At the HSE06 level, C_N in K2NiPbN6O12 [Fm-3, No. 202] (1 in every 12 substituted) shows a cell length a of 10.65 Å, a ⟨d_NN⟩ (dopant site, 2-fold coordination) of 1.218 Å and a relative change in mean atomic volume of -0.839 %.
According to HSE06, Cl_O in Ba2IrO4 [P4/mmm, No. 123] (1 in every 16 substituted) (remark: not the ground state) has a cell length a of 6.113 Å, a cell parameter along the c axis of 3.665 Å, an average distance from the dopant site to its nearest neighbor of 2.461 Å and a relative change in mean atomic volume of 1.990 %.
According to r2SCAN, Ti2NbMoC4 [R-3m] has a cell length a of 3.084 Å, a cell parameter along the c axis of 30.40 Å, a density ρ of 6.615 g cm⁻³, a mean distance to the closest neighbouring atom of 2.178 Å and a shortest nearest-neighbor distance of 2.169 Å.
According to r2SCAN, Rh4Ni [I4/mmm, No. 139] has a cell length a of 2.678 Å and a cell parameter along the c axis of 18.27 Å.